Relaxed structures from a DFT study of atomic H adsorbed on Si-terminated CoSi2(111) precovered with 1.8 PF3 per nm²

They can include metastable forms and reference structures, such as a clean host or a free molecule. Learned potentials proposed many of the starting structures, and made any amorphous part.

A slab (Co36F6HP2Si72), relaxed in rev-vdW-DF2 with the first 54 atoms held:
117
Lattice="11.3475 0 0 -5.6737 9.8272 0 0 0 27.5" pbc="T T F"
Si 0 2.184 6
Si 3.783 2.184 6
Si 7.565 2.184 6
Si -1.891 5.46 6
Si 1.891 5.46 6
Si 5.674 5.46 6
Si -3.782 8.735 6
Si 0 8.735 6
Si 3.783 8.735 6
Co 1.891 1.092 6.772
Co 5.674 1.092 6.772
Co 9.456 1.092 6.772
Co 0 4.368 6.772
Co 3.783 4.368 6.772
Co 7.565 4.368 6.772
Co -1.891 7.643 6.772
Co 1.891 7.643 6.772
Co 5.674 7.643 6.772
Si 0 0 7.544
Si 3.783 0 7.544
Si 7.565 0 7.544
Si -1.891 3.276 7.544
Si 1.891 3.276 7.544
Si 5.674 3.276 7.544
Si -3.783 6.552 7.544
Si 0 6.552 7.544
Si 3.783 6.552 7.544
Si 1.891 1.092 9.088
Si 5.674 1.092 9.088
Si 9.456 1.092 9.088
Si 0 4.368 9.088
Si 3.783 4.368 9.088
Si 7.565 4.368 9.088
Si -1.891 7.643 9.088
Si 1.891 7.643 9.088
Si 5.674 7.643 9.088
Co 0 0 9.861
Co 3.783 0 9.861
Co 7.565 0 9.861
Co -1.891 3.276 9.861
Co 1.891 3.276 9.861
Co 5.674 3.276 9.861
Co -3.783 6.552 9.861
Co 0 6.552 9.861
Co 3.783 6.552 9.861
Si 0 2.184 10.633
Si 3.783 2.184 10.633
Si 7.565 2.184 10.633
Si -1.891 5.46 10.633
Si 1.891 5.46 10.633
Si 5.674 5.46 10.633
Si -3.782 8.735 10.633
Si 0 8.735 10.633
Si 3.783 8.735 10.633
Si 7.572 0.019 12.181
Si -1.877 3.268 12.175
Si 1.899 3.296 12.185
Si 5.672 3.27 12.174
Si -0.013 6.536 12.181
Si 3.806 6.538 12.179
Si -3.779 6.556 12.174
Si -1.866 9.812 12.181
Si 5.66 9.811 12.185
Co 0.016 2.175 12.928
Co 3.781 2.176 12.927
Co -3.776 8.741 12.927
Co 7.571 2.211 12.961
Co -1.912 5.441 12.961
Co 5.701 5.444 12.963
Co 1.897 5.486 12.961
Co 0.033 8.716 12.955
Co 3.763 8.717 12.961
Si 1.892 1.091 13.713
Si 5.675 1.09 13.691
Si 9.461 1.091 13.692
Si 0.003 4.364 13.692
Si 3.784 4.365 13.696
Si -1.889 7.643 13.691
Si 5.677 7.643 13.696
Si 7.563 4.369 13.753
Si 1.895 7.641 13.761
Si 0.027 2.168 15.219
Si 3.748 2.171 15.206
Si -3.789 8.771 15.207
Si 7.552 2.246 15.258
Si -1.952 5.44 15.258
Si 5.712 5.438 15.261
Si 1.879 5.498 15.268
Si 0.042 8.711 15.252
Si 3.743 8.727 15.267
Co 5.656 1.091 15.992
Co 9.44 1.103 15.99
Co -0.018 4.377 15.99
Co 3.769 4.368 16
Co -1.9 7.659 15.992
Co 5.667 7.655 16
Co 1.88 1.099 16.11
Co 7.55 4.376 16.395
Co 1.885 7.647 16.398
Si 7.552 0.112 16.647
Si -0.103 6.507 16.647
Si 3.864 6.504 16.649
Si 11.297 0 16.65
Si -1.809 3.228 16.66
Si 5.566 3.221 16.653
Si 1.866 3.32 16.65
Si -3.789 6.672 16.653
Si -1.86 9.809 16.656
H 2.533 0.722 17.532
P 7.552 4.374 18.46
P 1.882 7.65 18.464
F 7.553 3.006 19.256
F -2.612 5.06 19.257
F 6.367 5.056 19.257
F 1.881 6.282 19.259
F 0.699 8.335 19.259
F 3.068 8.333 19.258

A slab (Co36F6HP2Si72), relaxed in rev-vdW-DF2 with the first 54 atoms held:
117
Lattice="11.3475 0 0 -5.6737 9.8272 0 0 0 27.5" pbc="T T F"
Si 0 2.184 6
Si 3.783 2.184 6
Si 7.565 2.184 6
Si -1.891 5.46 6
Si 1.891 5.46 6
Si 5.674 5.46 6
Si -3.782 8.735 6
Si 0 8.735 6
Si 3.783 8.735 6
Co 1.891 1.092 6.772
Co 5.674 1.092 6.772
Co 9.456 1.092 6.772
Co 0 4.368 6.772
Co 3.783 4.368 6.772
Co 7.565 4.368 6.772
Co -1.891 7.643 6.772
Co 1.891 7.643 6.772
Co 5.674 7.643 6.772
Si 0 0 7.544
Si 3.783 0 7.544
Si 7.565 0 7.544
Si -1.891 3.276 7.544
Si 1.891 3.276 7.544
Si 5.674 3.276 7.544
Si -3.783 6.552 7.544
Si 0 6.552 7.544
Si 3.783 6.552 7.544
Si 1.891 1.092 9.088
Si 5.674 1.092 9.088
Si 9.456 1.092 9.088
Si 0 4.368 9.088
Si 3.783 4.368 9.088
Si 7.565 4.368 9.088
Si -1.891 7.643 9.088
Si 1.891 7.643 9.088
Si 5.674 7.643 9.088
Co 0 0 9.861
Co 3.783 0 9.861
Co 7.565 0 9.861
Co -1.891 3.276 9.861
Co 1.891 3.276 9.861
Co 5.674 3.276 9.861
Co -3.783 6.552 9.861
Co 0 6.552 9.861
Co 3.783 6.552 9.861
Si 0 2.184 10.633
Si 3.783 2.184 10.633
Si 7.565 2.184 10.633
Si -1.891 5.46 10.633
Si 1.891 5.46 10.633
Si 5.674 5.46 10.633
Si -3.782 8.735 10.633
Si 0 8.735 10.633
Si 3.783 8.735 10.633
Si 9.443 3.248 12.182
Si 1.93 3.257 12.188
Si 5.686 3.288 12.189
Si -3.763 6.544 12.174
Si 3.802 6.546 12.178
Si 0.019 6.57 12.186
Si -5.655 9.819 12.174
Si -1.887 9.814 12.181
Si 1.925 9.807 12.189
Co 0.007 2.181 12.906
Co -1.874 5.439 12.904
Co 1.909 5.453 12.917
Co 3.828 2.164 12.979
Co 7.545 2.156 12.963
Co 5.691 5.486 12.963
Co -3.787 8.715 12.972
Co 3.827 8.714 12.962
Co 0.019 8.763 12.979
Si 1.897 1.089 13.664
Si 9.467 1.086 13.69
Si 0.013 4.363 13.675
Si 3.796 4.366 13.697
Si 7.576 4.363 13.688
Si -1.879 7.63 13.662
Si 1.906 7.64 13.698
Si 5.678 1.084 13.814
Si 5.69 7.643 13.773
Si -0.004 2.216 15.192
Si -1.861 5.434 15.19
Si 1.875 5.447 15.207
Si 3.809 2.152 15.312
Si 7.552 2.174 15.27
Si 5.681 5.522 15.266
Si -3.804 8.722 15.295
Si 3.842 8.706 15.264
Si -0.011 8.77 15.312
Co 1.874 1.11 15.928
Co -1.884 7.617 15.924
Co 9.46 1.097 15.985
Co 0.004 4.367 15.994
Co 3.791 4.37 15.99
Co 7.572 4.367 15.985
Co 1.899 7.647 15.991
Co 5.684 1.097 16.386
Co 5.675 7.644 16.389
Si 0.004 0.12 16.65
Si 5.682 3.386 16.632
Si -3.677 6.496 16.649
Si 1.99 9.779 16.636
Si -1.881 3.283 16.671
Si 1.885 3.279 16.653
Si -0.003 6.545 16.65
Si 3.684 6.495 16.669
Si -1.998 9.764 16.776
H -2.266 9.605 18.245
P 5.77 1.152 18.456
P 5.672 7.645 18.462
F 6.995 1.861 19.167
F 4.632 1.868 19.289
F 5.675 6.277 19.258
F -4.489 8.33 19.256
F 4.489 8.329 19.259
F 0.15 9.636 19.29

A slab (Co36F6HP2Si72), relaxed in rev-vdW-DF2 with the first 54 atoms held:
117
Lattice="11.3475 0 0 -5.6737 9.8272 0 0 0 27.5" pbc="T T F"
Si 0 2.184 6
Si 3.783 2.184 6
Si 7.565 2.184 6
Si -1.891 5.46 6
Si 1.891 5.46 6
Si 5.674 5.46 6
Si -3.782 8.735 6
Si 0 8.735 6
Si 3.783 8.735 6
Co 1.891 1.092 6.772
Co 5.674 1.092 6.772
Co 9.456 1.092 6.772
Co 0 4.368 6.772
Co 3.783 4.368 6.772
Co 7.565 4.368 6.772
Co -1.891 7.643 6.772
Co 1.891 7.643 6.772
Co 5.674 7.643 6.772
Si 0 0 7.544
Si 3.783 0 7.544
Si 7.565 0 7.544
Si -1.891 3.276 7.544
Si 1.891 3.276 7.544
Si 5.674 3.276 7.544
Si -3.783 6.552 7.544
Si 0 6.552 7.544
Si 3.783 6.552 7.544
Si 1.891 1.092 9.088
Si 5.674 1.092 9.088
Si 9.456 1.092 9.088
Si 0 4.368 9.088
Si 3.783 4.368 9.088
Si 7.565 4.368 9.088
Si -1.891 7.643 9.088
Si 1.891 7.643 9.088
Si 5.674 7.643 9.088
Co 0 0 9.861
Co 3.783 0 9.861
Co 7.565 0 9.861
Co -1.891 3.276 9.861
Co 1.891 3.276 9.861
Co 5.674 3.276 9.861
Co -3.783 6.552 9.861
Co 0 6.552 9.861
Co 3.783 6.552 9.861
Si 0 2.184 10.633
Si 3.783 2.184 10.633
Si 7.565 2.184 10.633
Si -1.891 5.46 10.633
Si 1.891 5.46 10.633
Si 5.674 5.46 10.633
Si -3.782 8.735 10.633
Si 0 8.735 10.633
Si 3.783 8.735 10.633
Si -0.007 0.015 12.186
Si -1.89 3.273 12.168
Si 1.894 3.278 12.173
Si 5.677 3.297 12.184
Si -3.763 6.54 12.181
Si 3.763 6.54 12.178
Si 0.002 6.551 12.171
Si -1.905 9.809 12.189
Si 1.914 9.811 12.187
Co 3.785 2.181 12.914
Co 7.568 2.18 12.915
Co 0.01 8.728 12.929
Co -0.001 2.211 12.965
Co -1.867 5.445 12.956
Co 1.865 5.451 12.973
Co 5.676 5.49 12.955
Co -3.81 8.718 12.964
Co 3.8 8.713 12.977
Si 1.89 1.095 13.691
Si 5.672 1.091 13.681
Si 9.452 1.093 13.699
Si 3.78 4.368 13.688
Si 7.565 4.366 13.688
Si -1.89 7.641 13.692
Si 1.886 7.641 13.734
Si -0.007 4.37 13.751
Si 5.667 7.642 13.777
Si 3.793 2.183 15.2
Si 7.527 2.182 15.199
Si -0.001 8.764 15.219
Si -0.018 2.253 15.266
Si -1.862 5.43 15.252
Si 1.83 5.434 15.263
Si 5.683 5.471 15.252
Si -3.825 8.732 15.271
Si 3.787 8.728 15.279
Co 1.876 1.104 15.989
Co 5.654 1.099 16.002
Co 9.44 1.094 16.002
Co 3.771 4.384 15.984
Co 7.557 4.373 15.992
Co -1.915 7.654 15.988
Co 1.867 7.648 16.104
Co -0.012 4.383 16.406
Co 5.647 7.644 16.401
Si -0.009 0.112 16.64
Si -3.711 6.507 16.643
Si 3.716 6.485 16.629
Si -0.068 6.657 16.647
Si 3.765 0.017 16.663
Si 7.534 0.057 16.672
Si 1.98 3.228 16.665
Si 9.341 3.222 16.675
Si 5.658 3.276 16.67
H 2.456 7.238 17.542
P -0.015 4.373 18.471
P 5.667 7.651 18.464
F 0.005 3.009 19.271
F -1.197 5.048 19.277
F 1.17 5.074 19.255
F 5.678 6.287 19.265
F -4.5 8.346 19.253
F 4.477 8.328 19.26

A slab (Co36F6HP2Si72), relaxed in rev-vdW-DF2 with the first 54 atoms held:
117
Lattice="11.3475 0 0 -5.6737 9.8272 0 0 0 27.5" pbc="T T F"
Si 0 2.184 6
Si 3.783 2.184 6
Si 7.565 2.184 6
Si -1.891 5.46 6
Si 1.891 5.46 6
Si 5.674 5.46 6
Si -3.782 8.735 6
Si 0 8.735 6
Si 3.783 8.735 6
Co 1.891 1.092 6.772
Co 5.674 1.092 6.772
Co 9.456 1.092 6.772
Co 0 4.368 6.772
Co 3.783 4.368 6.772
Co 7.565 4.368 6.772
Co -1.891 7.643 6.772
Co 1.891 7.643 6.772
Co 5.674 7.643 6.772
Si 0 0 7.544
Si 3.783 0 7.544
Si 7.565 0 7.544
Si -1.891 3.276 7.544
Si 1.891 3.276 7.544
Si 5.674 3.276 7.544
Si -3.783 6.552 7.544
Si 0 6.552 7.544
Si 3.783 6.552 7.544
Si 1.891 1.092 9.088
Si 5.674 1.092 9.088
Si 9.456 1.092 9.088
Si 0 4.368 9.088
Si 3.783 4.368 9.088
Si 7.565 4.368 9.088
Si -1.891 7.643 9.088
Si 1.891 7.643 9.088
Si 5.674 7.643 9.088
Co 0 0 9.861
Co 3.783 0 9.861
Co 7.565 0 9.861
Co -1.891 3.276 9.861
Co 1.891 3.276 9.861
Co 5.674 3.276 9.861
Co -3.783 6.552 9.861
Co 0 6.552 9.861
Co 3.783 6.552 9.861
Si 0 2.184 10.633
Si 3.783 2.184 10.633
Si 7.565 2.184 10.633
Si -1.891 5.46 10.633
Si 1.891 5.46 10.633
Si 5.674 5.46 10.633
Si -3.782 8.735 10.633
Si 0 8.735 10.633
Si 3.783 8.735 10.633
Si 7.565 0.012 12.186
Si -1.883 3.277 12.175
Si 1.896 3.297 12.183
Si 5.679 3.274 12.17
Si -0.015 6.539 12.183
Si 3.805 6.539 12.18
Si -3.776 6.552 12.173
Si -1.867 9.81 12.183
Si 5.663 9.807 12.188
Co 0.008 2.179 12.916
Co 3.788 2.182 12.91
Co -3.769 8.728 12.928
Co 7.571 2.209 12.959
Co 5.702 5.444 12.957
Co -1.912 5.452 12.976
Co 1.895 5.489 12.959
Co 0.023 8.713 12.973
Co 3.76 8.714 12.966
Si 1.895 1.09 13.681
Si 5.674 1.094 13.691
Si 9.459 1.092 13.691
Si 0.003 4.367 13.691
Si 3.785 4.369 13.688
Si -1.891 7.642 13.733
Si 5.679 7.641 13.697
Si 7.564 4.369 13.752
Si 1.891 7.642 13.778
Si 0.021 2.169 15.201
Si 3.749 2.203 15.183
Si -3.785 8.768 15.21
Si 7.551 2.243 15.258
Si -1.946 5.442 15.275
Si 5.706 5.426 15.252
Si 1.889 5.482 15.266
Si 0.008 8.732 15.275
Si 3.752 8.725 15.276
Co 1.895 1.091 16.007
Co 5.655 1.096 15.989
Co 9.444 1.097 15.989
Co -0.009 4.366 15.989
Co 3.773 4.38 15.993
Co 5.67 7.65 16.001
Co -1.902 7.64 16.103
Co 7.555 4.366 16.393
Co 1.874 7.648 16.404
Si 7.552 0.113 16.641
Si -0.067 6.473 16.634
Si -3.828 6.634 16.64
Si -0.007 0.018 16.658
Si 3.774 0.067 16.68
Si -1.798 3.216 16.664
Si 5.558 3.221 16.666
Si 1.883 3.27 16.67
Si 3.864 6.508 16.654
H -1.891 8.375 17.524
P 7.557 4.357 18.459
P 1.876 7.656 18.47
F -2.614 5.065 19.248
F 7.583 2.991 19.257
F 6.368 5.023 19.263
F 1.89 6.294 19.273
F 0.674 8.328 19.252
F 3.047 8.361 19.267

A slab (Co36F6HP2Si72), relaxed in rev-vdW-DF2 with the first 54 atoms held:
117
Lattice="11.3475 0 0 -5.6737 9.8272 0 0 0 27.5" pbc="T T F"
Si 0 2.184 6
Si 3.783 2.184 6
Si 7.565 2.184 6
Si -1.891 5.46 6
Si 1.891 5.46 6
Si 5.674 5.46 6
Si -3.782 8.735 6
Si 0 8.735 6
Si 3.783 8.735 6
Co 1.891 1.092 6.772
Co 5.674 1.092 6.772
Co 9.456 1.092 6.772
Co 0 4.368 6.772
Co 3.783 4.368 6.772
Co 7.565 4.368 6.772
Co -1.891 7.643 6.772
Co 1.891 7.643 6.772
Co 5.674 7.643 6.772
Si 0 0 7.544
Si 3.783 0 7.544
Si 7.565 0 7.544
Si -1.891 3.276 7.544
Si 1.891 3.276 7.544
Si 5.674 3.276 7.544
Si -3.783 6.552 7.544
Si 0 6.552 7.544
Si 3.783 6.552 7.544
Si 1.891 1.092 9.088
Si 5.674 1.092 9.088
Si 9.456 1.092 9.088
Si 0 4.368 9.088
Si 3.783 4.368 9.088
Si 7.565 4.368 9.088
Si -1.891 7.643 9.088
Si 1.891 7.643 9.088
Si 5.674 7.643 9.088
Co 0 0 9.861
Co 3.783 0 9.861
Co 7.565 0 9.861
Co -1.891 3.276 9.861
Co 1.891 3.276 9.861
Co 5.674 3.276 9.861
Co -3.783 6.552 9.861
Co 0 6.552 9.861
Co 3.783 6.552 9.861
Si 0 2.184 10.633
Si 3.783 2.184 10.633
Si 7.565 2.184 10.633
Si -1.891 5.46 10.633
Si 1.891 5.46 10.633
Si 5.674 5.46 10.633
Si -3.782 8.735 10.633
Si 0 8.735 10.633
Si 3.783 8.735 10.633
Si 1.919 3.261 12.188
Si 5.682 3.291 12.188
Si 9.447 3.26 12.188
Si -3.769 6.544 12.173
Si 3.79 6.547 12.174
Si 0.009 6.568 12.173
Si -5.664 9.822 12.167
Si -1.899 9.812 12.186
Si 1.918 9.812 12.187
Co 0.009 2.172 12.911
Co -1.883 5.453 12.93
Co 1.9 5.454 12.929
Co 3.815 2.167 12.969
Co 7.545 2.166 12.969
Co 5.682 5.486 12.966
Co -3.806 8.719 12.952
Co 3.822 8.721 12.951
Co 0.008 8.764 12.971
Si 1.894 1.087 13.689
Si 9.46 1.089 13.691
Si 0.004 4.362 13.658
Si 3.787 4.368 13.695
Si 7.569 4.367 13.696
Si -1.89 7.642 13.67
Si 1.898 7.643 13.668
Si 5.676 1.089 13.792
Si 5.675 7.643 13.755
Si -0.006 2.199 15.194
Si -1.861 5.456 15.235
Si 1.85 5.455 15.233
Si 3.837 8.715 15.249
Si 3.8 2.171 15.282
Si 7.538 2.173 15.284
Si 5.668 5.52 15.265
Si -3.849 8.715 15.251
Si -0.008 8.746 15.304
Co -0.008 4.347 15.949
Co -1.92 7.655 15.941
Co 1.904 7.655 15.938
Co 1.882 1.091 15.988
Co 9.45 1.092 15.992
Co 3.778 4.371 15.993
Co 7.554 4.372 15.995
Co 5.665 1.096 16.395
Co 5.666 7.652 16.389
Si -1.89 3.282 16.648
Si 1.872 3.279 16.648
Si -3.696 6.507 16.645
Si 3.678 6.508 16.639
Si -1.992 9.774 16.633
Si 1.971 9.775 16.633
Si -0.008 0.122 16.669
Si 5.665 3.382 16.651
Si -0.009 6.554 16.737
H -0.011 6.547 18.243
P 5.658 1.079 18.466
P 5.66 7.65 18.457
F 5.661 6.279 19.246
F -0.01 9.527 19.242
F 4.469 1.748 19.266
F 6.838 1.76 19.269
F -4.505 8.332 19.257
F 4.474 8.329 19.255

A slab (Co36F6P2Si72), relaxed in rev-vdW-DF2 with the first 54 atoms held:
116
Lattice="11.3475 0 0 -5.6737 9.8272 0 0 0 27.5" pbc="T T F"
Si 0 2.184 6
Si 3.783 2.184 6
Si 7.565 2.184 6
Si -1.891 5.46 6
Si 1.891 5.46 6
Si 5.674 5.46 6
Si -3.782 8.735 6
Si 0 8.735 6
Si 3.783 8.735 6
Co 1.891 1.092 6.772
Co 5.674 1.092 6.772
Co 9.456 1.092 6.772
Co 0 4.368 6.772
Co 3.783 4.368 6.772
Co 7.565 4.368 6.772
Co -1.891 7.643 6.772
Co 1.891 7.643 6.772
Co 5.674 7.643 6.772
Si 0 0 7.544
Si 3.783 0 7.544
Si 7.565 0 7.544
Si -1.891 3.276 7.544
Si 1.891 3.276 7.544
Si 5.674 3.276 7.544
Si -3.783 6.552 7.544
Si 0 6.552 7.544
Si 3.783 6.552 7.544
Si 1.891 1.092 9.088
Si 5.674 1.092 9.088
Si 9.456 1.092 9.088
Si 0 4.368 9.088
Si 3.783 4.368 9.088
Si 7.565 4.368 9.088
Si -1.891 7.643 9.088
Si 1.891 7.643 9.088
Si 5.674 7.643 9.088
Co 0 0 9.861
Co 3.783 0 9.861
Co 7.565 0 9.861
Co -1.891 3.276 9.861
Co 1.891 3.276 9.861
Co 5.674 3.276 9.861
Co -3.783 6.552 9.861
Co 0 6.552 9.861
Co 3.783 6.552 9.861
Si 0 2.184 10.633
Si 3.783 2.184 10.633
Si 7.565 2.184 10.633
Si -1.891 5.46 10.633
Si 1.891 5.46 10.633
Si 5.674 5.46 10.633
Si -3.782 8.735 10.633
Si 0 8.735 10.633
Si 3.783 8.735 10.633
Si 7.576 0.015 12.186
Si -1.877 3.268 12.174
Si 1.904 3.294 12.187
Si 5.685 3.27 12.174
Si -3.771 6.544 12.174
Si -0.007 6.535 12.186
Si 3.813 6.534 12.186
Si -1.859 9.809 12.188
Si 5.665 9.807 12.187
Co 0.013 2.176 12.916
Co 3.795 2.177 12.917
Co -3.77 8.728 12.917
Co 7.577 2.208 12.962
Co -1.906 5.437 12.962
Co 5.709 5.439 12.961
Co 1.902 5.486 12.963
Co 0.038 8.713 12.962
Co 3.765 8.713 12.963
Si 1.899 1.087 13.681
Si 5.682 1.09 13.694
Si 9.464 1.089 13.694
Si 0.007 4.362 13.694
Si 3.791 4.363 13.695
Si -1.885 7.638 13.694
Si 5.682 7.638 13.695
Si 7.57 4.365 13.762
Si 1.897 7.64 13.788
Si 0.023 2.171 15.205
Si 3.757 2.171 15.206
Si -3.784 8.763 15.206
Si 7.563 2.244 15.264
Si -1.944 5.432 15.264
Si 5.723 5.431 15.263
Si 1.889 5.482 15.275
Si 0.018 8.725 15.274
Si 3.762 8.726 15.275
Co 1.889 1.093 15.999
Co 5.671 1.093 15.991
Co 9.452 1.095 15.99
Co -0.004 4.37 15.99
Co 3.78 4.37 15.992
Co -1.893 7.645 15.991
Co 5.671 7.645 15.992
Co 7.561 4.37 16.392
Co 1.888 7.645 16.393
Si 7.562 0.109 16.645
Si -0.096 6.5 16.645
Si 3.868 6.502 16.647
Si 0.003 0.008 16.673
Si 3.77 0.007 16.674
Si -1.795 3.22 16.668
Si 5.568 3.219 16.667
Si 1.886 3.269 16.673
Si -3.786 6.672 16.667
P 7.556 4.373 18.46
P 1.881 7.649 18.463
F 7.555 3.006 19.256
F -2.608 5.057 19.256
F 6.371 5.056 19.255
F 1.88 6.282 19.257
F 0.696 8.334 19.255
F 3.065 8.333 19.257
